Computed values

crystal & symmetry & system & theory & theoretical minimum vertical band gap [eV] \\
\hline
In2GaP3 & Imm2 & +1.6% uniaxial strain along [010] & HSE06@PBE & 1.539 \\